DFT results

formula; space group; system; theory; remark; result
YTaO4; P-4m2; -; MACE-MPA-0 (machine-learned potential); -; lowest optical phonon at the zone centre (negative if imaginary) -147.0 cm⁻¹
In3Ga; Cmmm; -; PET-OMAD-S (machine-learned potential); doubtful: it relaxed to a cell whose proportions differ from the given one's by over 8%; lowest optical phonon at the zone centre (negative if imaginary) 41.19 cm⁻¹
NaSb; P4/mmm; -1% biaxial strain in the (001) plane; PET-OMat-S (machine-learned potential); -; lowest optical phonon at the zone centre (negative if imaginary) 105.8 cm⁻¹
KAgO; F-43m; -; GGA-PBE; -; lowest optical phonon at the zone centre (negative if imaginary) 63.47 cm⁻¹
Sb2Te3; R-3m; uniaxial strain ε = +1.5% along [11-20]; LDA; -; lowest optical phonon at the zone centre (negative if imaginary) 52.52 cm⁻¹
In3NAs2; I-4m2; -; r²SCAN; -; lowest optical phonon at the zone centre (negative if imaginary) 45.32 cm⁻¹
MgAl2HfO6; P4/mmm; -; GGA-PBE; -; lowest optical phonon at the zone centre (negative if imaginary) -219.9 cm⁻¹
Sc2H3P3O9; P63/m; +3.6% biaxial strain in the (0001) plane; SevenNet-0 (machine-learned potential); -; lowest optical phonon at the zone centre (negative if imaginary) 73.34 cm⁻¹
MgPbO2; P4/nmm; -; GGA-PBE; -; "lowest optical phonon at the zone centre (negative if imaginary) 22.98 cm⁻¹; mean electronic relative permittivity 5.939; long-wavelength refractive index (mean over directions) 2.437"
CdSe; -; sheet; optB88-vdW; -; lowest optical phonon at the zone centre (negative if imaginary) 83.14 cm⁻¹
Ti2SSe3; P3m1; -; PBE+D3(BJ); -; lowest optical phonon at the zone centre (negative if imaginary) 38.12 cm⁻¹
ThRu2; Fd-3m; +2% (001) biaxial strain, out-of-plane dimension fixed; GGA-PBEsol; -; lowest optical phonon at the zone centre (negative if imaginary) 26.08 cm⁻¹
MoWS6; P4mm; -; PET-MAD-S 1.6 (machine-learned potential); doubtful: it relaxed to a cell whose proportions differ from the given one's by over 8%; lowest optical phonon at the zone centre (negative if imaginary) -62.35 cm⁻¹
ScAlN2; P-6m2; -; LDA; -; "lowest optical phonon at the zone centre (negative if imaginary) -51.58 cm⁻¹; mean electronic relative permittivity 6.261"
Mo4AlC3; P63/mmc; -; PET-OMat-S (machine-learned potential); -; lowest optical phonon at the zone centre (negative if imaginary) 46.37 cm⁻¹
L12 TiPt3; Pm-3m; -; optB88-vdW; -; lowest optical phonon at the zone centre (negative if imaginary) 91.78 cm⁻¹